Relaxed structures from a DFT study of these cases:
- bulk monoclinic (P21/c) ZrO2; clamped to the polar phase's lattice in its (001) plane, twofold axis a along the polar phase's long axis
- bulk fcc Pt; stress-free
- a shorted capacitor of monoclinic (P21/c) ZrO2 (001) between Pt(110) electrodes; 8 cation planes thick, clamped to the polar phase's lattice, twofold axis a along the polar phase's long axis, fcc Pt strained to fit the film, abrupt single-domain model

They can include metastable forms, forms that only their symmetry keeps from distorting, and reference structures, such as a clean host or a free molecule. Many lattices were held, and may come from another functional. Learned potentials proposed many of the starting structures, and made any amorphous part.

A periodic stack of film and electrode (96 O, 56 Pt and 48 Zr atoms), relaxed in r2SCAN+rVV10 with its third lattice vector free:
200
Lattice="5.2694 0 0 0 15.1772 0 -0.6335 6.3793 32.6495" pbc="T T T"
Zr 2.809 7.432 0.018
Zr 2.843 2.336 0.077
Zr 2.727 12.479 0.102
O 1.669 3.944 0.379
O 1.594 8.976 0.496
O 1.541 14.017 0.57
O 3.916 5.816 0.885
O 3.895 10.896 0.974
O 3.935 0.75 1.056
O 1.203 1.245 1.391
O 1.199 6.28 1.353
O 1.201 11.351 1.384
O 3.514 3.102 1.995
O 3.518 8.142 1.964
O 3.456 13.187 2.071
Zr 2.355 4.792 2.295
Zr 2.373 9.842 2.348
Zr 2.347 14.913 2.371
Zr 5.006 1.923 2.739
Zr 5.029 6.986 2.695
Zr 5.002 12.069 2.746
O 0.853 3.627 3.024
O 0.864 8.677 3.054
O 0.829 13.749 3.1
O 3.883 5.447 3.649
O 3.889 10.492 3.694
O 3.872 15.552 3.737
O 1.326 0.877 3.991
O 1.336 5.933 3.951
O 1.341 10.986 3.975
O 4.374 2.671 4.681
O 4.378 7.722 4.66
O 4.396 12.757 4.727
Zr 0.193 4.397 4.944
Zr 0.188 9.449 4.963
Zr 0.186 14.509 4.996
Zr 2.819 6.59 5.34
Zr 2.817 1.528 5.38
Zr 2.81 11.643 5.378
O 1.747 3.258 5.634
O 1.753 8.317 5.632
O 1.768 13.381 5.654
O 3.954 5.038 6.326
O 3.955 10.093 6.351
O 3.951 15.151 6.38
O 1.228 5.548 6.568
O 1.224 10.6 6.587
O 1.227 15.663 6.597
O 3.426 2.257 7.331
O 3.432 7.313 7.3
O 3.403 12.351 7.362
Zr 2.37 4.003 7.576
Zr 2.375 9.051 7.579
Zr 2.373 14.111 7.603
Zr 5.007 6.187 7.971
Zr 5.011 11.245 7.994
Zr 5.011 16.307 8.002
O 0.789 2.875 8.24
O 0.796 7.927 8.236
O 0.764 13 8.238
O 3.87 4.637 8.969
O 3.863 9.697 8.979
O 3.868 14.752 9.002
O 1.326 5.154 9.195
O 1.329 10.205 9.202
O 1.331 15.268 9.207
O 4.379 6.93 9.905
O 4.438 11.949 9.983
O 4.42 17.029 9.958
Zr 0.194 3.602 10.203
Zr 0.178 8.659 10.194
Zr 0.186 13.714 10.213
Zr 2.827 5.789 10.597
Zr 2.817 10.848 10.61
Zr 2.821 15.909 10.615
O 1.809 12.614 10.835
O 1.786 2.485 10.851
O 1.729 7.51 10.881
O 3.967 4.244 11.593
O 3.969 9.303 11.598
O 3.969 14.353 11.62
O 1.243 4.752 11.835
O 1.236 9.805 11.819
O 1.24 14.875 11.82
O 3.499 6.561 12.494
O 3.38 11.549 12.599
O 3.431 16.639 12.563
Zr 2.39 3.21 12.829
Zr 2.376 8.255 12.818
Zr 2.381 13.314 12.824
Zr 4.999 5.393 13.232
Zr -0.253 10.457 13.222
Zr -0.25 15.513 13.221
O 0.731 12.242 13.416
O 0.808 17.26 13.48
O 0.904 7.057 13.59
O 3.873 3.861 14.203
O 3.864 8.908 14.211
O 3.872 13.961 14.236
O 1.317 9.395 14.433
O 1.336 14.48 14.442
O 1.32 4.357 14.498
O 4.244 6.213 15.091
O 4.393 16.262 15.145
O 4.463 11.164 15.194
Zr 0.192 12.916 15.432
Zr 0.199 17.977 15.447
Zr 0.177 7.864 15.482
Zr 2.833 10.023 15.824
Zr 2.838 15.119 15.828
Zr 2.802 5.055 15.89
O 1.853 11.853 15.945
O 1.746 16.818 16.146
O 1.495 6.587 16.405
O 3.973 3.519 16.765
O 3.97 8.521 16.835
O 4.019 13.613 16.874
O 1.254 9.037 17.037
O 1.293 14.133 17.099
O 1.279 3.88 17.174
O 3.63 5.938 17.732
O 3.416 10.792 17.738
O 3.604 15.96 17.723
Zr 2.446 12.485 17.937
Zr 2.465 17.565 18.106
Zr 2.31 7.51 18.283
Zr -0.241 4.719 18.362
Zr -0.221 9.7 18.445
Zr -0.171 14.835 18.435
O 0.736 11.584 18.552
O 0.946 16.486 18.905
O 1.182 5.934 19.169
O 3.732 18.61 19.303
O 3.75 8.423 19.415
O 1.141 8.669 19.531
Pt 0.913 12.949 20.246
Pt 3.586 13.135 20.275
Pt 1.113 4.597 20.843
Pt 1.154 15.602 20.916
Pt 3.73 4.576 21.011
Pt 3.777 15.684 21.055
Pt 3.681 8.642 21.494
Pt -0.342 10.965 21.5
Pt 1.053 8.66 21.564
Pt 2.316 11.016 21.723
Pt -0.205 17.735 22.209
Pt 2.406 17.73 22.215
Pt -0.247 6.466 22.428
Pt 2.392 6.476 22.435
Pt -0.236 13.815 22.594
Pt 2.376 13.83 22.597
Pt 1.082 19.648 23.771
Pt 3.712 19.628 23.807
Pt 3.685 11.871 23.938
Pt 3.706 15.925 23.919
Pt 1.073 15.966 23.852
Pt 3.694 8.282 24.036
Pt 1.046 11.892 23.977
Pt 1.057 8.263 24.078
Pt -0.269 13.944 25.387
Pt 2.363 13.969 25.389
Pt -0.249 17.849 25.378
Pt 2.38 17.846 25.375
Pt -0.249 6.243 25.461
Pt 2.395 6.243 25.468
Pt -0.274 10.082 25.512
Pt 2.375 10.084 25.505
Pt 1.041 15.876 26.827
Pt 3.678 15.869 26.848
Pt 1.062 12.077 26.913
Pt 3.699 12.09 26.929
Pt 1.082 8.08 27.019
Pt 1.041 19.647 27.033
Pt 3.675 19.653 27.039
Pt 3.718 8.058 27.064
Pt -0.245 10.046 28.406
Pt 2.427 10.069 28.376
Pt -0.278 14.055 28.442
Pt -0.302 17.702 28.371
Pt 2.339 17.708 28.366
Pt 2.368 14.059 28.458
Pt -0.252 6.231 28.72
Pt 2.403 6.2 28.75
Pt 1.079 12.015 29.641
Pt 3.705 12.046 29.777
Pt 1.173 8.371 29.907
Pt 1.007 15.883 29.907
Pt 3.623 16.05 30.02
Pt 0.973 19.464 30.078
Pt 3.826 8.114 30.23
Pt 3.62 19.146 30.183
O 0.932 17.737 31.409
O 0.898 12.749 31.517
O 1.211 7.324 31.622
O 3.835 9.603 31.892
O 3.666 14.911 31.882
O 3.664 19.977 32.089
Zr -0.484 11.434 32.296
Zr -0.459 6.458 32.391
Zr -0.444 16.556 32.422
